Simulation summary

crystal  case  functional  remark  quadrupole coupling C_Q of ¹⁷O [MHz]
amorphous InGaZnO₄ with a low mass density of 5.24 g cm⁻³  O atom (bonded to 1 In and 2 Ga at 1.83 to 2.14 Å), quenched sample no. 4, free of defects  r2SCAN with semicore states  such values missed their lab check; a learned potential made the glass  3.82